Computed values

HfSiO4 (I41/amd, tetragonal), Ni substitutional on Hf, charge 0, spin 1, about C1 symmetry, nucleus: O with 1 Si at 1.62 Å, 1 Ni at 2.12 Å and 1 Hf at 2.17 Å, 2.12 Å from the atom with the most spin by r2SCAN on HSE06 geometries (remark: in a test radical the isotropic part was over 25% off the all-electron value) -> isotropic ¹⁷O hyperfine coupling a -23.7 MHz, axial ¹⁷O hyperfine coupling b (A∥ = a + 2b) -3.57 MHz
Al2O3 (10-11) surface (R-3c, rhombohedral), corundum-type structure, 15.7 Å slab, with a stepped cut in a cell of 5.13 × 8.46 Å at 95°, for the Al atom 0.63 Å below the outermost atom by r²SCAN -> Bader charge 2.48 e, shortest Al-O distance 1.702 Å
Sn-doped AlAs (F-43m, 6.8×10²⁰ cm⁻³, 3.12% of Al sites substituted), neutral dopants in a periodic supercell, undoped r2SCAN lattice parameters, without SOC by HSE06 on r2SCAN geometries (remark: not checked against measurements; unreliable, as the coarse k-mesh may polarize the carriers falsely; its carriers are neither clearly free nor bound) -> spin splitting of the valence band edge (minority minus majority) 0.010 eV, spin splitting of the conduction band edge (minority minus majority) 0.047 eV
Si(100)-(2×1) with one NH2 and one H coadsorbed on each dimer in a non-alternating arrangement along the row, surface Si atom (bonded to N and 2 Si, and to O of the adsorbate; 1.6 Å below the adsorbate-free surface's top heavy atom) beside reacted N2O (split into N2 (with no bond to the surface) and O (on Si)), adsorbate coverage of 0.85 per nm² by HSE06 ΔSCF on r2SCAN+rVV10 geometries (remark: other products may be lower) -> core-level Si 2p3/2 binding energy (from the vacuum level of the adsorbate-free surface, calibrated to one measured line) 104.76 eV, core-level Si 2p3/2 binding-energy shift (relative to the substrate's own line) 1.40 eV
TS-2 of aqueous H2O2 attack, O–O bond preserved, cleaving the Sc–O bond in ScCl2(H2O)-OSc(OH)2(H2O), a Sc2O3 cluster model, 3 further explicit waters, etchant at 1 mol/L, a path on which the metal first binds the new group; at this point: H transfer by B3LYP-D4/C-PCM -> Sc-O distance (bond to the leaving group) 2.072 Å, magnitude of the imaginary frequency 275 cm-1
NbAs (I41md, tetragonal), unsupported (001) film with a thickness of 2.95 nm, made, non-symmetric slab, 20 layers of atoms, niobium-terminated upper face decorated with ordered oxygen adatoms (8.3 nm⁻²), at 300 K, current parallel to the more resistive <100> axis in the film plane by PBEsol + non-self-consistent spin-orbit coupling on rescaled r2SCAN geometries (remark: not checked against measurements) -> ballistic conductance per width 6.54 G₀/nm, ballistic conductance per cross-sectional area 0.173 ×10¹⁵ S/m², ratio to the bulk's ballistic conductance per area 3.74, ratio to the bulk's conductivity (at the same constant relaxation time) 3.47
gas-phase oxidative-addition pathway from RhCl(CO) + HBr to RhHBrCl(CO) by ωB97M-V//ωB97X-D3(BJ) (remark: this method missed its lab check on activation energies) -> activation enthalpy at 298 K (from separated reactants, triplet path) 20.9 kJ/mol
Ga_As near the Al2O3/cation-terminated In0.5Ga0.5As(001) interface, in In0.5Ga0.5As, 0.7 Å from Al2O3/In0.5Ga0.5As interface 2, lower cation-terminated In0.5Ga0.5As(001) face, site coordinated by 2 Ga and 2 In by TASK (remark: one site in one model; includes a wider rearrangement of the stack; the defect moves or rebonds away from this site; not converged with the cell's size; the same calculation in HSE06 missed its lab check) -> transition level above valence band of In0.5Ga0.5As (+2/0) 0.27 eV